At the PBEsol ΔSCF on r²SCAN+rVV10 geometries level, a C atom (in C4H10AlO; bonded to 3 H and Al) of the adsorbed product of the step AlMe2(OiPr) → AlMe(OiPr)* + Me* on adsorbate-free Al(111) (adsorption density 0.91 nm⁻²) (remark: its lab check passed, but had no case like this; the product may have lower forms; the hole is probably overscreened in this small cell) shows a core-level C 1s binding energy (from the Fermi level, calibrated to one measured line) of 284.08 eV.
According to G0W0@ωB97X-D3(BJ)//ωB97X-D3(BJ), gaseous YCl2(NEt2) (name: dichloro(diethylamido)yttrium) (remark: not checked against measurements) has a binding energy of occupied level 1 (counted from the highest, with levels of like energy grouped) of 8.4 eV, a binding energy of occupied level 2 (counted from the highest, with levels of like energy grouped) of 10.6 eV, a binding energy of occupied level 3 (counted from the highest, with levels of like energy grouped) of 11.0 eV, a binding energy of occupied level 4 (counted from the highest, with levels of like energy grouped) of 11.2 eV, a binding energy of occupied level 5 (counted from the highest, with levels of like energy grouped) of 11.3 eV and a binding energy of occupied level 6 (counted from the highest, with levels of like energy grouped) of 11.6 eV.
At the DLPNO-CCSD(T)/CBS//B3LYP-D4 plus ωB97M-V/SMD solvation level, the hydrolytic cleavage of Si-O in Si(OH)3-OH facilitated by HF, in water (3 additional explicit waters, etchant concentration 1 mol/L, associative mechanism, alternative to the lowest-energy path located) (remark: this method missed its lab check) shows a Gibbs energy barrier at 25 °C (largest rise from the reactants or any minimum reached first) of 95.5 kJ/mol.
According to r²SCAN ΔSCF on r²SCAN+rVV10 geometries, a C atom (bonded to 3 H and N; C-N 1.46 Å; one of 2 alike) of intact adsorbed Hf(NEtMe)4 on HfO2(-111) (monoclinic, fluorinated, F coverage 18.3 nm⁻²) (adsorption density 0.76 nm⁻²) (remark: not checked against measurements; the surface is metastable, as it has a lower form; a bond of the surface opens) has a core-level C 1s binding-energy shift (relative to C bonded to 3 H and N in gaseous Hf(NEtMe)4, a mean over 4 such atoms) of 0.37 eV, an initial-state part of the C 1s shift (relative to C bonded to 3 H and N in gaseous Hf(NEtMe)4, a mean over 4 such atoms) of 1.27 eV and a final-state (screening) part of the C 1s shift (relative to C bonded to 3 H and N in gaseous Hf(NEtMe)4, a mean over 4 such atoms) of -0.90 eV.
At the HSE06 level, Fe at the Si position (Fe(Si)) in zircon-type ZrSiO4 (using elemental reference phases for the atomic chemical potentials) (remark: a hybrid suits this metal reservoir poorly; not checked against measurements) shows a formation energy with Fermi level in mid gap of 4.75 eV, a most stable charge with Fermi level in mid gap of -1 e, a formation energy with Fermi level at valence band top (charge +2) of 4.85 eV, a formation energy with Fermi level at valence band top (charge +1) of 5.01 eV, a formation energy with Fermi level at valence band top (charge 0) of 6.16 eV and a formation energy with Fermi level at valence band top (charge -1) of 7.97 eV.
According to RPBE//rev-vdW-DF2, Al(Me-amd)(C2H5)2 adsorbed on Al/Cu-terminated η2-CuAl(001) (axes b < c < a) (Me-amd: N,N'-dimethylacetamidinate) (remark: the same calculation in rev-vdW-DF2 missed its lab check) has an adsorption energy (negative if bound) of 0.06 eV and a formation energy (against Al(s), CH4(g), NH3(g) and H2(g)) of 7.62 eV.
According to PBEsol on rescaled r²SCAN geometries, (111) cleavage through a layer of substitutional W on Co sites in cobalt silicide (CoSi2) [Fm-3m] (fluorite-type structure, 2.05 W per nm² (1 per 4 primitive surface cells), charge-neutral cell, cleaved between atomic planes 1.53 Å apart, Si-terminated on both sides) (remark: not checked against measurements) has a change in the rigid work of separation per W atom (from the pure crystal's) of -0.27 eV, a peak traction (in rigid separation, estimated at r2SCAN's peak opening) of 28.4 GPa and a relative change in the peak traction (from the pure crystal's, estimated at r2SCAN's peak opening) of -2.7 %.
According to ωB97X-D3(BJ) (ωB97X-V for some structures), the product complex of the gas-phase ligand exchange Ni(tmeda)Cl2 + Al(CH3)3 → Ni(tmeda)(CH3)Cl + Al(CH3)2Cl (triplet; tmeda: tetramethylethylenediamine) has an entropy at 298 K and 1 bar relative to the separated reactants of -177.9 J/(mol K).
According to HSE06 on r²SCAN geometries, calcium oxide (CaO) [Fm-3m] (stretched along [110], otherwise unconstrained) (remark: the same calculation in r2SCAN missed its lab check; in r2SCAN an instability sets in before the peak) has an ideal tensile strength (estimated at r2SCAN's peak strain) of 24.2 GPa.
According to HISS, Pt at the Ge position (Pt(Ge)) in rutile GeO2 (overall spin moment 1 μB when the defect charge is +1, 0 μB when it is 0) (remark: such values missed their lab check) has a relaxation energy (charge +1, from the geometry of charge 0) of 0.77 eV, a Huang Rhys factor (charge +1, from the geometry of charge 0) of 10, an effective phonon energy (charge +1, along the +1/0 configuration coordinate) of 70 meV, a relaxation energy (charge 0, from the geometry of charge +1) of 0.82 eV, a Huang Rhys factor (charge 0, from the geometry of charge +1) of 10 and an effective phonon energy (charge 0, along the +1/0 configuration coordinate) of 73 meV.
At the transition-state theory on HSE06//r²SCAN+rVV10 with r²SCAN+rVV10's prefactor level, a single Cu adatom on uncoated GaAs(110) (remark: the same calculation in r2SCAN+rVV10 missed its lab check on barriers; the adatom is metastable, as it's lower once it enters or rearranges the surface; the program warned about an electronic state; the prefactor is assumed, and may be tenfold off) shows a rate per path of hopping in the second easiest direction (25 °C) of 3400 s⁻¹, a rate per path of hopping in the second easiest direction (100 °C) of 200000 s⁻¹, a rate per path of hopping in the second easiest direction (250 °C) of 2.1e+07 s⁻¹ and a rate per path of hopping in the second easiest direction (400 °C) of 2.8e+08 s⁻¹.
At the HSEsol level, the Y-Ta pair (Y(Zr)–Ta(Zr)) in monoclinic ZrO2 [P2_1/c] (minimum-energy configuration at every charge state) (remark: not checked against measurements) shows a relaxation volume (charge -1, Fermi level at the valence band top) of 5.4 Å³ and a relaxation volume (charge -1, Fermi level at the conduction band bottom) of 4.3 Å³.